crystal  symmetry  method  result
Li2N2SO5  C2  LDA  density 2.398 g/cm³; mean distance to the nearest neighbour 1.437 Å; lattice constant a 8.690 Å; lattice constant b 4.820 Å; lattice constant c 5.882 Å; β of the conventional cell 120.1 °
O8Ru3W  No. 10  PBE  volume 10.9 Å³/atom